TiVAl2 in P4/mmm; r2SCAN; magnitude of C_Q(V) 2.40 MHz; highest ν_NQR(V) 0.515 MHz; electric field gradient V_zz at Al -2.12 ×10²¹ V/m²; EFG asymmetry parameter η at the Al site 0.27; magnitude of C_Q(Al) 7.50 MHz; highest ν_NQR(Al) 2.22 MHz